Simulation summary

Compound	Space group	System	Theory	Remark	Result
barium scandium niobium oxide (Ba2ScNbO6)	P4/mmm, tetragonal	-	PBEsol	-	cell volume per atom 13.8 Å³ per atom
Pb2Cd3S4Se	Imm2	+1.5% biaxial strain in the (001) plane	rev-vdW-DF2	doubtful	effective mass of electrons 0.31 m₀